DFT results

Q: What does PBE0-D3(BJ)//ωB97X-D3(BJ) give for BH$_{2}$(PH$_{3}$) → BH(PH$_{3}$) + H (gas phase) (remark: not checked against measurements)?
A: The bond dissociation energy at 0 K is 4.05 eV.

Task: estimate the ωB97M-V//ωB97X-D3(BJ) result for the gas-phase dissociation EtSH → C2H5 + SH (parent molecule: ethanethiol) (remark: not checked against measurements).
Answer: bond dissociation energy at 0 K 3.13 eV